a regular Ga atom (as a self-trapping site) near the interface of amorphous SiO2 on amorphous InGaZnO4 (model 2) (site in the amorphous InGaZnO4 film, 4.2 Å off interface 1, CN = 4 (O)) was studied in HISS (remark: one site in one model; shallow levels aren't counted), where its stable charge across the gap of amorphous InGaZnO4 equals 0.00 e.
Within r²SCAN, oxygen vacancy near the a-Al2O3/a-InGaZnO4 interface (site in the amorphous InGaZnO4 film, 3.8 Å off interface 1, CN = 3 (Ga)) (remark: one site in one model; shallow levels aren't counted; a nearby site is lower; a lower state of another sort isn't counted; a lower structure may be missing) is found to have a stable charge across the gap of amorphous InGaZnO4 of 2 e.
Within HISS, extra H atom at an interstitial site near the amorphous HfO2/amorphous InGaZnO4 interface (1.8 Å inside a-HfO2 from interface 1, coordinated by 1 O (q = +1) or by 1 In and 1 Zn (q = -1)) (remark: one site in one model; shallow levels aren't counted) is found to have a stable charge across the gap of amorphous InGaZnO4 of 1 e.